Simulation summary

CaLi₂TeI₂ [R3m]
functional: r2SCAN+rVV10 with independent particles and HSE06's gap
electronic contribution to the relative permittivity at the independent-particle level: 4.08
V-number: 18.7
variation of the optical absorption onset with polarisation: 0.03 eV
α at λ = 589 nm: 0.00 per μm

K2SnO2 [P212121]
functional: r2SCAN+rVV10 with independent particles and HSE06's gap
electronic contribution to the relative permittivity at the independent-particle level: 3.65
V-number: 10.6
variation of the optical absorption onset with polarisation: 0.25 eV
maximum theoretical power conversion efficiency (PCE) of a solar absorber layer 500 nm thick: 2.8 %
α at λ = 589 nm: 0.00 per μm

AlScCO [R3̄m]
functional: r2SCAN+rVV10 with independent particles and HSE06's gap
electronic contribution to the relative permittivity at the independent-particle level: 6.89
variation of the optical absorption onset with polarisation: 0.04 eV
α at λ = 589 nm: 0.00 per μm

BeOHF [Pmn2₁], gap: G0W0, wavelength: 157, thickness: 500
functional: r2SCAN with independent particles and G0W0's gap
electronic contribution to the relative permittivity at the independent-particle level: 2.04

CaZn2N2 [P-3m1]
functional: r2SCAN+rVV10 with independent particles and HSE06's gap
electronic contribution to the relative permittivity at the independent-particle level: 6.21
variation of the optical absorption onset with polarisation: 0.19 eV
maximum theoretical power conversion efficiency (PCE) of a solar absorber layer 500 nm thick: 22.4 %
α at λ = 589 nm: 2.44 per μm

InScCs₂Br₆ [Fm3̄m]
functional: r2SCAN+rVV10 with independent particles and HSE06's gap
electronic contribution to the relative permittivity at the independent-particle level: 3.74
V-number: 12.6
variation of the optical absorption onset with polarisation: 0.00 eV
maximum theoretical power conversion efficiency (PCE) of a solar absorber layer 500 nm thick: 2.5 %
α at λ = 589 nm: 0.00 per μm

SbSI [P3m1]
functional: r2SCAN+rVV10 with independent particles and r2SCAN+rVV10's gap
electronic contribution to the relative permittivity at the independent-particle level: 11.68
variation of the optical absorption onset with polarisation: 0.00 eV
experiment: SbSI (phase not stated): electronic permittivity 10 (along c, 295 K)

SnI₃Cl₃ [P1̄]
functional: r2SCAN+rVV10 with independent particles and HSE06's gap
electronic contribution to the relative permittivity at the independent-particle level: 4.87
variation of the optical absorption onset with polarisation: 0.69 eV
maximum theoretical power conversion efficiency (PCE) of a solar absorber layer 500 nm thick: 13.0 %
α at λ = 589 nm: 0.00 per μm

K₂₂Si₁₀O₂₁ [P1]
functional: r2SCAN with independent particles and HSE06's gap
electronic contribution to the relative permittivity at the independent-particle level: 3.35
variation of the optical absorption onset with polarisation: 0.65 eV
maximum theoretical power conversion efficiency (PCE) of a solar absorber layer 500 nm thick: 17.0 %
α at λ = 589 nm: 0.00 per μm

AlLiC [F4̄3m]
functional: an independent-particle absorption spectrum (r2SCAN, shifted to HSE06's gap)
electronic contribution to the relative permittivity at the independent-particle level: 6.30
IPA birefringence Δn(0) in the static limit: 0.000
static refractive index in the independent-particle approximation: 2.51
variation of the optical absorption onset with polarisation: 0.00 eV
computed energy of the absorption threshold above the fundamental gap: 2.86 eV

antimony sulfobromide [Pnma]
functional: r2SCAN+rVV10 with independent particles and r2SCAN+rVV10's gap
electronic contribution to the relative permittivity at the independent-particle level: 8.76
variation of the optical absorption onset with polarisation: 0.22 eV

α-germanium selenide [Pnma]
functional: r2SCAN+rVV10 with independent particles and r2SCAN+rVV10's gap
electronic contribution to the relative permittivity at the independent-particle level: 13.45
variation of the optical absorption onset with polarisation: 0.34 eV

ordered In₀.₂₅Al₀.₇₅Se [R3m]
functional: r2SCAN+rVV10 with independent particles and HSE06's gap
electronic contribution to the relative permittivity at the independent-particle level: 6.50
variation of the optical absorption onset with polarisation: 0.87 eV
maximum theoretical power conversion efficiency (PCE) of a solar absorber layer 500 nm thick: 9.9 %
α at λ = 589 nm: 0.12 per μm

InHg₂NaO₄ [C2/m]
functional: r2SCAN+rVV10 with independent particles and HSE06's gap
electronic contribution to the relative permittivity at the independent-particle level: 4.50
V-number: 19.2
variation of the optical absorption onset with polarisation: 0.66 eV
maximum theoretical power conversion efficiency (PCE) of a solar absorber layer 500 nm thick: 2.4 %
α at λ = 589 nm: 0.00 per μm

bismuth sulfoiodide [Pnma]
functional: r2SCAN+rVV10 with independent particles and r2SCAN+rVV10's gap
electronic contribution to the relative permittivity at the independent-particle level: 8.59
variation of the optical absorption onset with polarisation: 0.26 eV

Mo₃Zn₂O₈ [P6₃mc]
functional: r2SCAN with independent particles and HSE06's gap
electronic contribution to the relative permittivity at the independent-particle level: 6.70
V-number: 9.4
variation of the optical absorption onset with polarisation: 0.09 eV
maximum theoretical power conversion efficiency (PCE) of a solar absorber layer 500 nm thick: 5.5 %
α at λ = 589 nm: 0.00 per μm

CsBrCl₄ [P1̄]
functional: r2SCAN+rVV10 with independent particles and HSE06's gap
electronic contribution to the relative permittivity at the independent-particle level: 3.84
V-number: 12.6
variation of the optical absorption onset with polarisation: 3.91 eV
α at λ = 589 nm: 0.00 per μm

Sn2NBr [C2/c]
functional: r2SCAN with independent particles and optB86b-vdW's gap
electronic contribution to the relative permittivity at the independent-particle level: 9.00
variation of the optical absorption onset with polarisation: 0.30 eV

magnesium germanium phosphide [I4̄2d]
functional: r2SCAN with independent particles and r2SCAN's gap
electronic contribution to the relative permittivity at the independent-particle level: 8.86
variation of the optical absorption onset with polarisation: 0.16 eV

MgSn₄O₈B₂ [P4̄]
functional: r2SCAN with independent particles and HSE06's gap
electronic contribution to the relative permittivity at the independent-particle level: 4.08
V-number: 10.4
variation of the optical absorption onset with polarisation: 0.29 eV
maximum theoretical power conversion efficiency (PCE) of a solar absorber layer 500 nm thick: 2.3 %
α at λ = 589 nm: 0.00 per μm

germanium telluride [Pmc2₁]
functional: r2SCAN+rVV10 with independent particles and r2SCAN+rVV10's gap
electronic contribution to the relative permittivity at the independent-particle level: 46.82
variation of the optical absorption onset with polarisation: 0.30 eV
experiment: GeTe (R3m): electronic permittivity 36 (295 K)

SnAsBr [P-3m1]
functional: r2SCAN+rVV10 with independent particles and r2SCAN+rVV10's gap
electronic contribution to the relative permittivity at the independent-particle level: 8.22
variation of the optical absorption onset with polarisation: 0.88 eV

B1 cesium fluoride, gap: HSE06, wavelength: 589, thickness: 500
functional: r2SCAN with independent particles and HSE06's gap
electronic contribution to the relative permittivity at the independent-particle level: 2.30
experiment: electronic permittivity 2.16

TiCa₄N₄ [P1̄]
functional: r2SCAN with independent particles and HSE06's gap
electronic contribution to the relative permittivity at the independent-particle level: 5.55
variation of the optical absorption onset with polarisation: 0.16 eV
maximum theoretical power conversion efficiency (PCE) of a solar absorber layer 500 nm thick: 5.3 %
α at λ = 589 nm: 0.00 per μm